Crystal; Symmetry; Theory; Result
CaAcZn2; Fm-3m; DFT-r2SCAN; "crystallographic density Dx 6.03 g/cm³; formation energy ΔEcp relative to the most competing phases -21 meV per atom; atomisation energy per atom 2.42 eV/atom; density of states at the Fermi energy 0.63 per eV per atom"
HfZr3N4; R-3m; DFT-PBEsol; electron-phonon resistivity at 300 K 12 micro-ohm cm